At the transition-state theory on rev-vdW-DF2//r2SCAN+rVV10 (no better than guessing on published processes) level, the initial uptake of tricarbonyl(2,3-dimethylbutadiene)ruthenium with no inhibitor on unterminated Ru(0001) vs. β-Si3N4(0001) functionalized with OH at 6.0/nm² and NH at 6.0/nm² (P_prec = 10 Pa) (remark: this method missed its lab check on sticking probabilities; first steps on ideal surfaces, not a film's selectivity; the limits are for a further step that takes 1 s or no time; the slab has a lower form; this approach missed its lab check on selectivity; uptake on Ru(0001) may be too high) shows a lower limit of the base-10 logarithm of the rate of uptake on Ru(0001) relative to that on hydroxylated Si3N4 at 150 °C of 14.7, a lower limit of the base-10 logarithm of the rate of uptake on Ru(0001) relative to that on hydroxylated Si3N4 at 250 °C of 13.0, a lower limit of the base-10 logarithm of the rate of uptake on Ru(0001) relative to that on hydroxylated Si3N4 at 350 °C of 11.8, an upper-bound estimate of the decadic logarithm of the uptake-rate ratio of Ru(0001) to hydroxylated Si3N4 at 150 °C of 17.2, an upper-bound estimate of the decadic logarithm of the uptake-rate ratio of Ru(0001) to hydroxylated Si3N4 at 250 °C of 15.6 and an upper-bound estimate of the decadic logarithm of the uptake-rate ratio of Ru(0001) to hydroxylated Si3N4 at 350 °C of 13.9.